GeSn2SiO8 (Cmm2); DD-PBE0; computed min. direct gap: 3.969 eV